Within DFT-r2SCAN, Mn₂Sc (#63) is found to have a site magnetic moment (max.) of 3.37 Bohr magnetons, a volume magnetization μ0M of 0.01 T and an absolute spin polarisation at the Fermi level of 25 %.
Neutral V_Ti in TiZr₃Ba₄O₁₂ (#107) (Ti-rich) was studied in DFT-r2SCAN, where its energy of formation equals 14.85 eV.
MgNaB₁₃C (#46) was studied in r2SCAN+rVV10, where its magnetization M equals 0.00 μ_B/atom.
In₂Na₄Te₃ (#166) was studied in r2SCAN+rVV10, where its shear modulus of elasticity equals 11 GPa and its elastic modulus equals 30 GPa.
Within r2SCAN+rVV10, CsScO2 (C2/c) is found to have a magnetization M of 0.00 μ_B/atom.
VNH₃O₂F (#7) was studied in r2SCAN+D4, where its cell volume per atom equals 9.0 Å3/atom.
Ta₂GaTe₂ (#12) was studied in DFT-r2SCAN, where its crystallographic density Dx equals 8.89 g/cc, its ΔE vs. competing phases equals 86 meV/atom, its cohesive energy Ec equals 4.99 eV/atom and its D(EF) equals 0.24 per eV per atom.
Sc2GeS4 (Fd-3m) was studied in DFT-r2SCAN, where its magnetization M equals 0.00 μ_B/atom.
The (01-18) surface of Ni7GaO12 (R3) was studied in DFT-r2SCAN, where its surface energy γ equals 1.54 J m⁻².
Bi6CuZr6S19Cl5 (Pmn21) was studied in r2SCAN+rVV10, where its cell volume per atom equals 24.5 Å3/atom.
Re₄Zn₃Si₅O₆N₁₀ (#160) (without spin polarization) was studied in DFT-r2SCAN, where its cell volume per atom equals 9.7 Å3/atom.
Within DFT-r2SCAN, the (111) surface of PtInSn (F-43m) is found to have a surface energy γ of 0.81 J m⁻².